Simulation summary

indium gallium oxide (amorphous, 1 In per 5 Ga), 12 O atoms (those within 4 Å of the defect) at an O vacancy holding one H (charge +1; as H on metal; the missing O was bonded to 3 Ga; nearest metals Ga at 1.8 Å, Ga at 1.8 Å, Ga at 2.2 Å, Ga at 3.5 Å and Ga at 3.9 Å) by DFT-r2SCAN (remark: not checked against measurements; a learned potential made the glass; without the cell's charged background, about 0.2 eV higher per unit of positive charge) → mean initial-state O 1s binding-energy shift (relative to the same atoms without the defect) 0.29 eV
amorphous InGaZnO_x (In/Ga/Zn molar ratio 2/2/1), 10 non-hydroxyl O atoms (those within 4 Å of the defect) at interstitial H (charge +1; as a hydroxyl; nearest metals Ga at 2.5 Å, In at 2.7 Å, Ga at 2.8 Å, Zn at 2.8 Å and In at 2.9 Å) by DFT-r2SCAN (remark: not checked against measurements; a learned potential made the glass; without the cell's charged background, about 0.2 eV higher per unit of positive charge) → mean initial-state O 1s binding-energy shift (relative to the same atoms without the defect) 0.15 eV
a-InGaZnO$_{4}$ at a low density of 5.53 g/cm³, 12 O atoms (those within 4 Å of the defect) at an O vacancy (charge 0; the missing O was bonded to 1 Ga and 2 Zn; nearest metals Ga at 1.4 Å, Zn at 1.8 Å, Ga at 2.9 Å, Zn at 3.1 Å and Ga at 3.8 Å) by DFT-r2SCAN (remark: not checked against measurements; a learned potential made the glass) → mean initial-state O 1s binding-energy shift (relative to the same atoms without the defect) -0.12 eV
amorphous InGaZnO_x (In/Ga/Zn molar ratio 5/1/3), 11 non-hydroxyl O atoms (those within 4 Å of the defect) at interstitial H (charge +1; as a hydroxyl; nearest metals Zn at 2.2 Å, Ga at 2.5 Å, In at 2.7 Å, In at 2.7 Å and In at 2.7 Å) by DFT-r2SCAN (remark: not checked against measurements; a learned potential made the glass; the structure isn't a minimum in HSE06; without the cell's charged background, about 0.2 eV higher per unit of positive charge) → mean initial-state O 1s binding-energy shift (relative to the same atoms without the defect) 0.14 eV
amorphous In-Ga-Zn oxide (In:Ga:Zn = 3:1:2), 12 O atoms (those within 4 Å of the defect) at an O vacancy (charge +2; the missing O was bonded to 1 In, 1 Ga and 2 Zn; nearest metals Zn at 2.0 Å, Zn at 2.3 Å, In at 2.6 Å, Ga at 2.6 Å and In at 3.3 Å) by DFT-r2SCAN (remark: not checked against measurements; a learned potential made the glass; without the cell's charged background, about 0.2 eV higher per unit of positive charge) → mean initial-state O 1s binding-energy shift (relative to the same atoms without the defect) 0.10 eV
HfO$_{2}$ on indium-terminated (001) InAs, model's 2 O atoms bonded to three Hf and one In in the amorphous HfO2 in a stack by PBEsol on HSE06 geometries (remark: atoms' shifts narrowly missed their lab check; one small model of the interface) → mean initial-state O 1s binding-energy shift (relative to the mean line inside the amorphous HfO2) 0.31 eV, lowest initial-state O 1s binding-energy shift (relative to the mean line inside the amorphous HfO2) 0.10 eV, highest initial-state O 1s binding-energy shift (relative to the mean line inside the amorphous HfO2) 0.52 eV
indium zinc oxide (amorphous, 2 In per 1 Zn), 13 O atoms (those within 4 Å of the defect) at an O vacancy holding one H (charge -1; as H on metal; the missing O was bonded to 3 In; nearest metals In at 2.0 Å, In at 2.0 Å, In at 2.2 Å, In at 3.3 Å and In at 3.8 Å) by DFT-r2SCAN (remark: not checked against measurements; a learned potential made the glass; the structure isn't a minimum in HSE06; it may ionize in a larger cell; metals trap two of the electrons, and in HSE06 such forms are almost never as stable as charge +1; includes a lasting rearrangement of the glass; without the cell's charged background, about 0.2 eV higher per unit of positive charge) → mean initial-state O 1s binding-energy shift (relative to the same atoms without the defect) 0.08 eV
amorphous In-Ga-Zn oxide (In:Ga:Zn = 3:1:1), 12 O atoms (those within 4 Å of the defect) at interstitial H (charge -1; as H on metal; nearest metals In at 1.9 Å, In at 1.9 Å, Ga at 2.7 Å, Zn at 3.0 Å and Zn at 3.0 Å) by DFT-r2SCAN (remark: not checked against measurements; a learned potential made the glass; usually not the lowest form at this charge; includes a lasting rearrangement of the glass; without the cell's charged background, about 0.2 eV higher per unit of positive charge) → mean initial-state O 1s binding-energy shift (relative to the same atoms without the defect) -0.06 eV
indium zinc oxide (amorphous, 1 In per 3 Zn), 12 non-hydroxyl O atoms (those within 4 Å of the defect) at interstitial H (charge +1; as a hydroxyl; nearest metals Zn at 2.3 Å, Zn at 2.4 Å, Zn at 2.4 Å, Zn at 2.6 Å and Zn at 2.6 Å) by DFT-r2SCAN (remark: not checked against measurements; a learned potential made the glass; without the cell's charged background, about 0.2 eV higher per unit of positive charge) → mean initial-state O 1s binding-energy shift (relative to the same atoms without the defect) 0.10 eV
indium zinc oxide (amorphous, 1 In per 1 Zn), 10 non-hydroxyl O atoms (those within 4 Å of the defect) at interstitial H (charge +1; as a hydroxyl; nearest metals Zn at 2.5 Å, Zn at 2.5 Å, In at 2.8 Å, In at 2.9 Å and In at 3.1 Å) by DFT-r2SCAN (remark: not checked against measurements; a learned potential made the glass; without the cell's charged background, about 0.2 eV higher per unit of positive charge) → mean initial-state O 1s binding-energy shift (relative to the same atoms without the defect) 0.10 eV
indium gallium oxide (amorphous, 1 In per 1 Ga), 108 O atoms, defect-free, quenched sample 3 by DFT-r2SCAN (remark: not checked against measurements; a learned potential made the glass) → mean initial-state O 1s binding-energy shift (of the 4 bonded to 1 In and 3 Ga, relative to the mean of all) 0.23 eV
Al2O3 on Ge(001), model's 60 O atoms bonded to three Al in the amorphous Al2O3 in a stack by PBEsol on HSE06 geometries (remark: atoms' shifts narrowly missed their lab check; one small model of the interface) → mean initial-state O 1s binding-energy shift (relative to the mean line inside the amorphous Al2O3) -0.03 eV, lowest initial-state O 1s binding-energy shift (relative to the mean line inside the amorphous Al2O3) -1.04 eV, highest initial-state O 1s binding-energy shift (relative to the mean line inside the amorphous Al2O3) 0.86 eV
a-Al$_{2}$O$_{3}$ between two TiN(001) contacts, model's 8 O atoms bonded to two Al and one Ti in the amorphous Al2O3 in a stack by PBEsol on r²SCAN geometries (remark: atoms' shifts narrowly missed their lab check; one small model of the interface; the stack has a lower, rebuilt form; the shift's zero is unsure by a few tenths of an eV) → mean initial-state O 1s binding-energy shift (relative to the mean line 3 to 5.5 Å from the metal in the amorphous Al2O3) -0.67 eV, lowest initial-state O 1s binding-energy shift (relative to the mean line 3 to 5.5 Å from the metal in the amorphous Al2O3) -0.96 eV, highest initial-state O 1s binding-energy shift (relative to the mean line 3 to 5.5 Å from the metal in the amorphous Al2O3) -0.14 eV
amorphous InGaZnO_x (In/Ga/Zn molar ratio 4/1/1), 19 non-hydroxyl O atoms (those within 4 Å of the defect) at an O vacancy holding two H (charge +2; as one H on metal and a hydroxyl; the missing O was bonded to 4 In; nearest metals In at 2.1 Å, In at 2.2 Å, In at 2.3 Å, In at 2.7 Å and In at 3.6 Å) by DFT-r2SCAN (remark: not checked against measurements; a learned potential made the glass; includes a lasting rearrangement of the glass; without the cell's charged background, about 0.2 eV higher per unit of positive charge) → mean initial-state O 1s binding-energy shift (relative to the same atoms without the defect) 0.09 eV
amorphous In-Ga-Zn oxide (In:Ga:Zn = 1:1:2), 11 non-hydroxyl O atoms (those within 4 Å of the defect) at interstitial H (charge -1; as a hydroxyl; nearest metals Zn at 2.4 Å, Zn at 2.5 Å, In at 2.7 Å, Zn at 2.8 Å and Zn at 3.3 Å) by DFT-r2SCAN (remark: not checked against measurements; a learned potential made the glass; metals trap two of the electrons, and in HSE06 such forms are almost never as stable as charge +1; includes a lasting rearrangement of the glass; without the cell's charged background, about 0.2 eV higher per unit of positive charge) → mean initial-state O 1s binding-energy shift (relative to the same atoms without the defect) 0.10 eV
amorphous In2O3, 12 non-hydroxyl O atoms (those within 4 Å of the defect) at interstitial H (charge -1; as a hydroxyl; nearest metals In at 2.3 Å, In at 2.6 Å, In at 2.7 Å, In at 2.8 Å and In at 3.0 Å) by DFT-r2SCAN (remark: not checked against measurements; a learned potential made the glass; it may ionize in a larger cell; metals trap two of the electrons, and in HSE06 such forms are almost never as stable as charge +1; includes a lasting rearrangement of the glass; without the cell's charged background, about 0.2 eV higher per unit of positive charge) → mean initial-state O 1s binding-energy shift (relative to the same atoms without the defect) -0.14 eV